{"compound": "SbTe3 (101) surface", "space_group": "No. 123", "method": "r2SCAN+rVV10", "γ_surf [J/m²]": 0.29}
{"compound": "Sc2HgO4 (001) surface", "space_group": "No. 12", "method": "r2SCAN meta-GGA", "γ_surf [J/m²]": 0.55}
{"compound": "C14 Ir2Mg (10-10) surface", "method": "r2SCAN meta-GGA", "γ_surf [J/m²]": 1.99}
{"compound": "AlFe14Mn (201) surface", "space_group": "No. 65", "method": "r2SCAN meta-GGA", "γ_surf [J/m²]": 2.42}
{"compound": "TiSc2O5 (100) surface", "space_group": "No. 36", "method": "r2SCAN meta-GGA", "γ_surf [J/m²]": 0.99}
{"compound": "V5C2 (010) surface", "space_group": "No. 12", "method": "r2SCAN meta-GGA", "γ_surf [J/m²]": 3.00}
{"compound": "chlorotrifluoromethane (130) surface", "space_group": "No. 36", "method": "r2SCAN+rVV10", "γ_surf [J/m²]": 0.10}
{"compound": "SrIn2As2", "space_group": "P63/mmc", "system": "(0001) surface", "method": "r2SCAN meta-GGA", "γ_surf [J/m²]": 0.86}
{"compound": "Mo7Zr (101) surface", "space_group": "No. 123", "method": "DFT (PBEsol)", "γ_surf [J/m²]": 3.14}
{"compound": "Ag2HgSiTe3S", "space_group": "Cm", "system": "(001) surface", "method": "r2SCAN+rVV10", "remark": "may be polar", "γ_surf [J/m²]": 0.63}
{"compound": "Pb2SrBaO6 (010) surface", "space_group": "No. 31", "method": "r2SCAN meta-GGA", "γ_surf [J/m²]": 0.96}
{"compound": "SiAsN3 (010) surface", "space_group": "No. 4", "method": "r2SCAN meta-GGA", "remark": "may be polar", "γ_surf [J/m²]": 1.48}
{"compound": "In4Se (121) surface", "space_group": "No. 87", "method": "r2SCAN+rVV10", "remark": "perhaps lowered by a distortion", "γ_surf [J/m²]": 0.32}
{"compound": "Ba2NaO (010) surface", "space_group": "No. 67", "method": "r2SCAN meta-GGA", "γ_surf [J/m²]": 0.24}
{"compound": "Y2AuTe", "space_group": "Cmcm", "system": "(010) surface", "method": "r2SCAN+rVV10", "γ_surf [J/m²]": 0.44}
{"compound": "In2Ti5N3", "space_group": "R-3m", "system": "(01-15) surface", "method": "r2SCAN meta-GGA", "γ_surf [J/m²]": 1.59}